DFT results

Crystal, System, Theory, Remark, Result
aqueous cleavage of the B-O bond of B(OH)2-OSi(OH)3 (a cluster model of borosilicate glass) by water (helped by F⁻), "plus 3 explicit H2O, etchant conc. 1 M, proceeding associatively", r2SCAN-D4/SMD//B3LYP-D4, this method missed its lab check, "Gibbs free energy barrier at 25 °C (largest rise from the reactants or any preceding minimum) 35.9 kJ mol⁻¹; log10 k (Eyring, per bond, k in s⁻¹, 25 °C, 1 M etchant) 6.5"
"aqueous cleavage of the Si-O bond of SiF-O at a corner of the cage Si4O6, whose other corners bear H (a cluster model of SiO2) by HF with H3O⁺", "3 extra explicit H2O, [preassociated etchant] = 1 M, associative mechanism", r2SCAN-D4/SMD//B3LYP-D4, this method missed its lab check, Gibbs free energy barrier at 25 °C (largest rise from the reactants or any preceding minimum) 43.2 kJ mol⁻¹; per-bond log10 TST rate (rate in s⁻¹) for 1 M preassociated etchant at T = 25 °C 5.2
aqueous cleavage of the Si-H bond of SiH(SiH3)2-H (a cluster model of silicon) by water (helped by F⁻), "plus 3 explicit H2O, etchant conc. 1 M, proceeding associatively", r2SCAN-D4/SMD//B3LYP-D4, this method missed its lab check, "Gibbs free energy barrier at 25 °C (largest rise from the reactants or any preceding minimum) 95.1 kJ mol⁻¹; log10 k (Eyring, per bond, k in s⁻¹, 25 °C, 1 M etchant) -3.9"
H3O⁺-assisted cleavage of the Ga–O bond by HF in water for the GaF2(H2O)-OGa(OH)2(H2O) cluster model of Ga2O3, "3 extra explicit H2O, [preassociated etchant] = 1 M, via initial coordination of the entering group to the metal", r2SCAN-D4/SMD//B3LYP-D4, "this method missed its lab check; the metal has fewer neighbors than in many solids, so may react far more easily than its film; the metal may hold too few waters; ωB97M-V's barriers on metals are below measured ones; forms with a further bridge, which can be much lower, were left out", Gibbs free energy barrier at 25 °C (largest rise from the reactants or any preceding minimum) 41.2 kJ mol⁻¹; per-bond log10 TST rate (rate in s⁻¹) for 1 M preassociated etchant at T = 25 °C 5.6
Si–N bond cleavage by aqueous HF2⁻ in the silicon nitride cluster model Si(NH2)2(OH)-NHSiH3, "associative alternative to the lowest reaction path identified, at 1 M etchant with 3 more explicit waters", DLPNO-CCSD(T)/CBS//B3LYP-D4 plus ωB97M-V/SMD solvation, this method missed its lab check; ωB97M-V's Si-N barriers are far below those from measured etch rates, Gibbs free energy barrier at 25 °C (largest rise from the reactants or any preceding minimum) 93.7 kJ mol⁻¹
"SiF3–CH3 + HF2⁻(aq) (Si–C cleavage, low-k SiCOH cluster model)", "plus 2 explicit H2O, etchant conc. 1 M, proceeding associatively", DLPNO-CCSD(T)/CBS//B3LYP-D4 plus ωB97M-V/SMD solvation, this method missed its lab check, "Gibbs free energy barrier at 25 °C (largest rise from the reactants or any preceding minimum) 127.5 kJ mol⁻¹; log10 k (Eyring, per bond, k in s⁻¹, 25 °C, 1 M etchant) -9.5"
the aqueous cleavage of the Ge-H bond of Ge(OH)3-H by HF2⁻, "3 further explicit waters, etchant at 1 mol/L, associative path", LC-ωPBE-D3(BJ)/SMD//B3LYP-D4, this method missed its lab check; ωB97M-V's barriers for Ge and SiGe are far above those from measured etch rates, "Gibbs free energy barrier at 25 °C (largest rise from the reactants or any preceding minimum) 121.6 kJ mol⁻¹; log10 k (Eyring, per bond, k in s⁻¹, 25 °C, 1 M etchant) -8.5"
aqueous Si-H hydrolysis of the SiGe model cluster Si(GeH3)F2-H by H2O, "extra explicit H2O: 3, medium: pure water, path: associative, not the lowest found", r2SCAN-D4/SMD//B3LYP-D4, "this method missed its lab check; rough, as a constrained structure stands in for a saddle", Gibbs free energy barrier at 25 °C (largest rise from the reactants or any preceding minimum) 46.2 kJ mol⁻¹
H3O⁺-promoted hydrolysis of the Si–N bond of the Si3N4 model cluster Si(NH2)2F-NHSiH3 in water, "1 further explicit water, etchant at 1 mol/L, an alternative to the lowest path found, associative path", ωB97M-V/SMD//B3LYP-D4, "this method missed its lab check; with so few waters the separated reactants lie too high, so the etchant seems too reactive; ωB97M-V's Si-N barriers are far below those from measured etch rates", Gibbs free energy barrier at 25 °C (largest rise from the reactants or any preceding minimum) 82.4 kJ mol⁻¹
aqueous cleavage of the Si-Si bond of Si(OSiH3)3-SiH3 (a cluster model of silicon under its native oxide) by water, "extra explicit H2O: 3, medium: pure water, path: associative, not the lowest found", PBE0-D3(BJ)/SMD//B3LYP-D4, this method missed its lab check, Gibbs free energy barrier at 25 °C (largest rise from the reactants or any preceding minimum) 114.3 kJ mol⁻¹
H3O⁺-promoted acid hydrolysis of the Si–N bond at the Si(NH2)2-NH unit of the silicon nitride model ring Si(NH2)2NH(SiH2NH) in water, "microsolvated by 3 additional waters, etchant at 1 mol L⁻¹, second alternative to the lowest-energy path found, associative mechanism", PBE0-D3(BJ)/SMD//B3LYP-D4, this method missed its lab check; a structure keeps a stray imaginary mode; ωB97M-V's Si-N barriers are far below those from measured etch rates, Gibbs free energy barrier at 25 °C (largest rise from the reactants or any preceding minimum) 20.8 kJ mol⁻¹
aqueous cleavage of the Ge-O bond of GeH(GeH3)2-OH (a cluster model of germanium) by HF2⁻, "associative alternative to the lowest reaction path identified, at 1 M etchant with 3 more explicit waters", r2SCAN-D4/SMD//B3LYP-D4, "this method missed its lab check; rough, as a constrained structure stands in for a saddle", Gibbs free energy barrier at 25 °C (largest rise from the reactants or any preceding minimum) 53.1 kJ mol⁻¹
H2O2-induced oxidation in water of the Si–Ge linkage in a Si(OH)3–GeH3 cluster representing SiGe, "stepwise oxidation mechanism, 3 additional explicit waters, etchant concentration 1 mol/L", ωB97M-V/C-PCM//B3LYP-D4, this method missed its lab check; ωB97M-V's barriers for Ge and SiGe are far above those from measured etch rates, "Gibbs free energy barrier at 25 °C (largest rise from the reactants or any preceding minimum) 94.6 kJ mol⁻¹; log10 k (Eyring, per bond, k in s⁻¹, 25 °C, 1 M etchant) -3.8"
rupture of the Si–F bond in Si(OH)2F-F by hydrolysis in aqueous medium with HF as promoter, "associative alternative to the lowest reaction path identified, at 1 M etchant with 3 more explicit waters", DLPNO-CCSD(T)/CBS//B3LYP-D4 plus ωB97M-V/SMD solvation, this method missed its lab check, Gibbs free energy barrier at 25 °C (largest rise from the reactants or any preceding minimum) 72.1 kJ mol⁻¹
the aqueous cleavage of the Si-N bond of Si(NH2)2F-NHSiH3 (a cluster model of silicon nitride) by OH⁻, "1 further explicit water, etchant at 1 mol/L, associative path", PBE0-D3(BJ)/SMD//B3LYP-D4, "this method missed its lab check; with so few waters the separated reactants lie too high, so the etchant seems too reactive; ωB97M-V's Si-N barriers are far below those from measured etch rates", "Gibbs free energy barrier at 25 °C (largest rise from the reactants or any preceding minimum) 42.8 kJ mol⁻¹; log10 k (Eyring, per bond, k in s⁻¹, 25 °C, 1 M etchant) 5.3"
Ge–O bond cleavage in GeF3-OGe(OH)3 (a cluster model of GeO2) by HCl in aqueous solution, "associative mechanism, not the lowest pathway located, 3 additional explicit waters, preformed etchant complex at 1 mol/L", ωB97M-V/SMD//B3LYP-D4, "this method missed its lab check; rough, as a constrained structure stands in for a saddle", Gibbs free energy barrier at 25 °C (largest rise from the reactants or any preceding minimum) 24.8 kJ mol⁻¹
the aqueous cleavage of the Si-O bond of Si(OSiH3)F2-OSiH3 (a cluster model of SiO2) by water (helped by HF), "3 further explicit waters, etchant at 1 mol/L, associative path", LC-ωPBE-D3(BJ)/SMD//B3LYP-D4, this method missed its lab check, "Gibbs free energy barrier at 25 °C (largest rise from the reactants or any preceding minimum) 61.4 kJ mol⁻¹; log10 k (Eyring, per bond, k in s⁻¹, 25 °C, 1 M etchant) 2.0"
"Si(GeH3)(OH)2-GeH3 + NH4⁺/F⁻ (aqueous Si–Ge cleavage, SiGe cluster model)", "3 extra explicit H2O, [preassociated etchant] = 1 M, associative mechanism", PBE0-D3(BJ)/SMD//B3LYP-D4, this method missed its lab check; ωB97M-V's barriers for Ge and SiGe are far above those from measured etch rates, Gibbs free energy barrier at 25 °C (largest rise from the reactants or any preceding minimum) 42.2 kJ mol⁻¹; per-bond log10 TST rate (rate in s⁻¹) for 1 M preassociated etchant at T = 25 °C 5.4
acidic hydrolysis of Si(NH2)(OH)2-OSiH3 (a SiON cluster model) at the Si-O bond by H3O⁺ in aqueous solution, "plus 3 explicit H2O, etchant conc. 1 M, proceeding associatively", PBE0-D3(BJ)/SMD//B3LYP-D4, "this method missed its lab check; probably overstates the barrier, as another protonated group would leave first", "Gibbs free energy barrier at 25 °C (largest rise from the reactants or any preceding minimum) 36.8 kJ mol⁻¹; log10 k (Eyring, per bond, k in s⁻¹, 25 °C, 1 M etchant) 6.3"
the aqueous cleavage of the Ga-P bond of Ga(OH)2(H2O)-PH2 (a cluster model of GaP) by water, "no further explicit waters, etchant at 1 mol/L, hydrolysis", ωB97M-V/SMD//B3LYP-D4, "this method missed its lab check; the metal has fewer neighbors than in many solids, so may react far more easily than its film; the metal may hold too few waters; ωB97M-V's barriers on metals are below measured ones", Gibbs free energy barrier at 25 °C (largest rise from the reactants or any preceding minimum) 87.4 kJ mol⁻¹; log10 of the per-bond transition state theory rate in s⁻¹ at 25 °C in pure H2O -2.5
rupture of the Si–Cl bond in SiCl3-Cl by hydrolysis in aqueous medium with HF as promoter, "microsolvated by 3 additional waters, etchant at 1 mol L⁻¹, second alternative to the lowest-energy path found, associative mechanism", r2SCAN-D4/SMD//B3LYP-D4, this method missed its lab check, Gibbs free energy barrier at 25 °C (largest rise from the reactants or any preceding minimum) 63.0 kJ mol⁻¹
H2O2-driven Ga–As bond oxidation involving H3O⁺ in aqueous medium for a cluster mimicking GaAs (Ga(OH)2(H2O)-AsH2), "3 additional explicit water molecules, 1 M preassociated etchant, stepwise oxidation", LC-ωPBE-D3(BJ)/SMD//B3LYP-D4, "this method missed its lab check; B3LYP-D4 and ωB97M-V disagree, so the saddle may be misplaced; the metal has fewer neighbors than in many solids, so may react far more easily than its film; the metal may hold too few waters; ωB97M-V's barriers on metals are below measured ones", Gibbs free energy barrier at 25 °C (largest rise from the reactants or any preceding minimum) 136.4 kJ mol⁻¹; per-bond log10 TST rate (rate in s⁻¹) for 1 M preassociated etchant at T = 25 °C -11.1
aqueous cleavage of the Si-O bond of Si(OH)2-O in the ring Si(OH)2O(SiH2O)3 (a cluster model of SiO2) by acid hydrolysis with H3O⁺, "plus 3 explicit H2O, etchant conc. 1 M, proceeding associatively", PBE0-D3(BJ)/SMD//B3LYP-D4, "this method missed its lab check; probably too high, as the hydronium must stay beside the bond", "Gibbs free energy barrier at 25 °C (largest rise from the reactants or any preceding minimum) 89.5 kJ mol⁻¹; log10 k (Eyring, per bond, k in s⁻¹, 25 °C, 1 M etchant) -2.9"
aqueous cleavage of the Si-N bond of SiF3-N(SiH3)2 (a cluster model of silicon nitride) by HO2⁻ (keeping its O-O bond), "plus 3 explicit H2O, etchant conc. 1 M, proceeding associatively", ωB97M-V/C-PCM//B3LYP-D4, this method missed its lab check; ωB97M-V's Si-N barriers are far below those from measured etch rates, "overall free-energy barrier ΔG‡ (25 °C, largest climb from the reactants or any earlier minimum, even an off-pathway one) 78.9 kJ mol⁻¹; log10 k (Eyring, per bond, k in s⁻¹, 25 °C, 1 M etchant) -1.0"